r²SCAN predicts that tetragonal ZrNbCB [P4/mmm] has a mean atomic volume of 12.7 Å³/atom.